{"formula": "Cu4SO4Se", "sg": "No. 125", "xc": "r2SCAN+rVV10", "volume [Å³/atom]": 13.6}